Simulation summary

DFT (r2SCAN) predicts that Mn diffusion along the Σ17 (410)[001] symmetric tilt grain boundary in fcc Cu (remark: this method missed its lab check) has a segregation energy from the Cu lattice interior, most stable bulk site as reference (negative = stable segregation) of -0.58 eV.